First-principles data

- Cu2InAlS4 [I-42m], -4.5% uniaxial strain along [001]: r²SCAN+D3(BJ)-ATM mean atomic volume 19.2 Å3/atom
- AgCoSc$_{2}$ [No. 123]: MACE-MPA-0 (machine-learned potential) mean atomic volume 17.7 Å3/atom
- potassium hexafluoroaurate(V) (KAuF$_{6}$) [No. 166]: CAM-B3LYP calculated minimum vertical band gap 7.936 eV
- Zr$_{3}$Sr$_{2}$O$_{8}$ [No. 12]: DFT-HSE06 density ρ 4.808 g/cm^3, mean distance to the closest neighbouring atom 2.133 Å, a-axis lattice constant 11.85 Å, cell length b 6.561 Å, c 5.481 Å, lattice parameter β (conventional cell) 110.8 degrees